First-principles data

Au3VSe4 (P-43m), under biaxial strain of +1.5% in the (110) plane | PET-MAD-S 1.6 (machine-learned potential) | lowest optical-branch frequency at the BZ center (negative for an imaginary mode): 19.76 cm-1
NbAg (P4/nmm) | TM (remark: doubtful) | ⟨v_F⟩: 4.948 10⁵ m/s
Pt2CoAl3 (P4/mmm), +0.75% strain applied along the [110] axis | r2SCAN+SOC | density of states within about 0.2 eV of the Fermi energy: 0.484 states/eV per atom | strain energy E_s: 0.418 meV per atom | stress along the uniaxial loading direction (positive for tension): 1.355 GPa
NbIrAgPt (Pmmm) | HSE06 hybrid DFT | lowest optical-branch frequency at the BZ center (negative for an imaginary mode): 102.6 cm-1